First-principles data

DFT-PBEsol gives orthorhombic ordered Hf0.6Zr0.4N (space group Immm) a lattice constant a of 3.192 Å, a b-axis lattice constant of 4.517 Å and a c-axis lattice parameter of 16.00 Å. WC predicts that the monoclinic NiCoSi4(001) surface (space group C2/m) (12.8 Å film) has a calculated band gap Eg of 0.0 eV. WC predicts that a substitutional phosphorus impurity at the sulfur site (P_S) in thiospinel copper cobalt sulfide (12.5% P) has a density of states within about 0.4 eV of the Fermi energy of 0.506 states/eV per atom. DFT-PBE gives the α-elemental iron(111) surface (4.0 Å film) a density of states within about 0.2 eV of the Fermi energy of 0.978 states/eV per atom, a spin polarization near EF of -38.01 % and a largest on-site spin moment of 3.030 μ_B. Experimentally, Nb (Im-3m) has a mean surface energy of 2.1 J/m² (high temperature, near melting point). revPBE gives the (110) surface of Nb (space group Im-3m) (7.0 Å film) (remark: doubtful: it includes the strain energy of another functional's geometry) a surface energy per unit area of 2.0 J/m². DFT-PBE gives Ge3Sn3P2N6 (space group P-6) a mean atomic volume of 18 Å^3/atom. vdW-DF2 gives Pd substituting for Cu in CaCuP (space group P63/mmc) (1 in 8) (remark: doubtful: it includes the strain energy of another functional's geometry) an energy of substitution of -0.4 eV. WC predicts that the (001) surface plane of karrooite (magnesium dititanate) (space group Cmcm) (10.1 Å film) has an ionisation energy of 6.2 eV. DFT-HSE06 gives orthorhombic Zn4Hg2CdBeSe4Te4 (space group Fmm2) a calculated band gap Eg of 1.3 eV. PBE+D3(BJ) predicts that a sheet of orthorhombic Hg2GeO4 (space group Fddd) (2 layers) (remark: doubtful) has a cleavage energy Ecl of 0.6 J/m². DFT (LDA) gives the monoclinic W3Ge2Si4(110) surface (space group C2/m) (7.6 Å film) an average nearest-neighbour interatomic distance of 2.522 Å, a z_max − z_min of the slab's atomic positions of 6.572 Å and a shortest interatomic distance of 2.476 Å. HSE06@PBE gives a neutral Cd interstitial in CdHfO3 (space group R32) (30-atom cell) a calculated largest gap near EF of 1.227 eV and a calculated E_gap (HOMO-LUMO) of 0.696 eV. DFT-PBEsol predicts that the monoclinic KSbS2(001) surface (space group C2/c) (5.9 Å film) has an electron affinity (EA) of 3.7 eV. DFT-PBE gives Au substituting for Cu in AgCuSn (space group I4/mmm) (25% Au) a density of states within about 0.4 eV of the Fermi energy of 0.349 states/eV per atom. DFT-r2SCAN predicts that the (110) surface plane of tetragonal strontium pernitride (SrN2) (space group I4/mmm) (13.6 Å film) has a workfunction of 1.6 eV. DFT-PBEsol gives the (11-20) surface of CoAl (space group R-3m) (6.7 Å film) a density of states within about 0.2 eV of the Fermi energy of 1.019 states/eV per atom, a spin polarization near EF of -41.65 % and a largest on-site spin moment of 1.046 μ_B.